crystal, case, functional, remark, log10(R_Ru(0001)/R_AlN) for uptake at 150 °C, log10(R_Ru(0001)/R_AlN) for uptake at 250 °C, log10(R_Ru(0001)/R_AlN) for uptake at 350 °C
"bare Ru(0001) versus AlN(0001), with NH2 on three in four of the top Al atoms and NH3 on the rest", "initial uptake of bis(ethylcyclopentadienyl)ruthenium after the inhibitor bis(dimethylamino)dimethylsilane (100 Pa; a full layer wherever it stays), precursor at 10 Pa", transition-state theory on rev-vdW-DF2//r2SCAN+rVV10 (no better than guessing on published processes), "this method missed its lab check on sticking probabilities; first steps on ideal surfaces, not a film's selectivity; this approach missed its lab check on selectivity; uptake on AlN may be too low; uptake on Ru(0001) is rough", 30.3, 24.3, 20.2